First-principles data

We ran DD-PBE0 on HSE06 geometries on the O-Fe pair (O_N–Fe_Ga) in GaN (charge +1, spin 5/2, about Cs symmetry, nucleus: Ga with 4 N at 1.94 to 1.96 Å, 3.18 Å from the atom with the most spin, mean of 2 alike) and found that its e²qQ/h for ⁶⁹Ga is 6.64 MHz and its Voronoi spin population of the atom is 0.011 electrons.
When the Li-N pair (Liᵢ–N_O) in beta-Ga₂O₃ (charge +1, spin 1/2, on the O site with 3 Ga at a mean 1.87 Å, about C1 symmetry, nucleus: Ga with 4 O at 1.82 to 1.88 Å, 3.41 Å from the atom with the most spin) is calculated with HSE06, the e²qQ/h for ⁶⁹Ga is 17.8 MHz, the ηQ is 0.70, the Voronoi spin population of the atom is -0.001 electrons and the p-orbital spin population in the atom's PAW sphere is -0.001 electrons.